Simulation summary

With PBEsol, we obtain for Al2O3: α-Al2O3 with 1 N added and 3 O removed, in charge state +1, structure c967f7 an E − E_initial of -0.21 eV.
Calculations on Cs₆LaSc(AsO₄)₄ (space group Pm, no. 6) with hybrid DFT (HSE06) yield a calculated minimum direct band gap of 5.67 eV.
With DFT (PBE), we obtain for the tungsten Σ3(112) CSL boundary decorated with two atoms of carbon a grain boundary energy (GBE) of -1.60 J/m2, a segregation energy of the most weakly bound solute of -1.91 eV and a grain boundary expansion of 0.466 Å.
Calculations on TlPb₂BrCl₆ (space group P2₁/c, no. 14) with r²SCAN+rVV10 yield a calculated E_gap of 2.09 eV.